According to r²SCAN, In5Ni2Ti (I4/mmm) has a volume of 18.1 Å³/atom.
At the r²SCAN level, AuLa4Pt3 (Pmm2) shows a volume of 25.9 Å³/atom.